With r²SCAN+U, we obtain for V3WP6O24 [P1] a mean Bader charge (V) of 2.38 e, a mean Bader charge (W) of 3.35 e, a mean Bader charge (P) of 3.91 e and a mean Bader charge (O) of -1.41 e.
Calculations on Ga3Co2Zr3 [Cmcm] with DFT-r2SCAN yield a volume of 16.7 Å³ per atom.
With DFT-r2SCAN, we obtain for In4PtBa [Pmma] an interband ε2 (3 eV) of 12 and an interband ε2 (5 eV) of 4.9.
Calculations on C10H6Cl4CuI2N2 [C2/m] with r²SCAN+rVV10 yield an energy above hull of 292 meV/atom, a cohesive energy of 4.59 eV/atom, a density of 2.61 g/cm³ and a formation energy with spin-orbit coupling of -0.069 eV/atom.
With r²SCAN shifted to the HSE06 gap + spin-orbit coupling, we obtain for Tl3Bi2InS6 [C2/m] a calculated onset above band gap of 0.24 eV, an onset of direct absorption at 10 per μm of 1.72 eV, a direct absorption at 589 nm of 22 per μm and an efficiency of an ideal solar cell 0.5 μm thick by direct absorption of 25.9 %.
With r²SCAN+U, we obtain for Ni2CoMn3P6O24 [P1] a mean Bader basin volume (Ni) of 10.2 Å³, a mean Bader basin volume (Co) of 7.5 Å³, a mean Bader basin volume (Mn) of 6.9 Å³, a mean Bader basin volume (P) of 2.8 Å³ and a mean Bader basin volume (O) of 14.5 Å³.
With DFT-r2SCAN, we obtain for AlAg3Ca4 [Pmm2] a reflectance (450 nm) of 63 %, a reflectance (550 nm) of 70 %, a reflectance (633 nm) of 68 % and a reflectance (650 nm) of 69 %.
With r²SCAN+U+rVV10, we obtain for MnBe2CsCl8 [P-1] a magnetic moment of 0.33 μB per atom.
Calculations on Ga2PtPd5 [Pbam] with DFT-r2SCAN yield a states at the Fermi level of 0.85 per eV per atom.
Calculations on Co6HfSi4 [P-6m2] with DFT-r2SCAN yield a resistivity times mean free path along worst axis of 35.2 ×10⁻¹⁶ Ω m².
With DFT-r2SCAN, we obtain for Cs(UO2)2(C2O4)2(OH)·H2O [P21/m] a r2SCAN gap without the coupling of 2.49 eV.
With DFT-r2SCAN, we obtain for Y6As2P3Te [C2/m] a formation energy of -1.83 eV per atom.
Calculations on Zn2TlRb2F7 [I4/mmm] with DFT-r2SCAN yield a mean Bader basin volume (Rb) of 24.5 Å³, a mean Bader basin volume (Tl) of 24.0 Å³, a mean Bader basin volume (Zn) of 8.5 Å³ and a mean Bader basin volume (F) of 13.7 Å³.
With r²SCAN+U, we obtain for NpLiBr6 [R-3] a quadrupole coupling size (Br) of 126 MHz and a highest NQR line (Br) of 63.4 MHz.
With r²SCAN+rVV10, we obtain for Sr3TeS2 [Immm] a formation energy of -2.28 eV per atom.
With DFT-r2SCAN, we obtain for Au2AgCuZr2Mg2 [P-4m2] an electrons per atom (filled shells, Zr 4d) of 3.5, a band centre from the Fermi level (filled shells, Zr 4d) of -2.15 eV, an electrons per atom (filled shells, Cu 3d) of 9.7, a band centre from the Fermi level (filled shells, Cu 3d) of -2.99 eV, an electrons per atom (filled shells, Ag 4d) of 9.8 and a band centre from the Fermi level (filled shells, Ag 4d) of -5.34 eV.